DFT results

BrCl₄IRb₂Se (space group I4mm, #107) | PET-MAD-S 1.6 (machine-learned potential) (remark: doubtful: the cell and its end members may not have kept one structure) | alloy formation enthalpy from the I4/mmm parent compounds Rb₂SeCl₄Br₂ and Rb₂SeCl₄I₂ 4.613 meV/atom